Calculated properties

r2SCAN+D4 run on SiS (space group Cmc21) finished: formation energy per atom = -0.49 eV per atom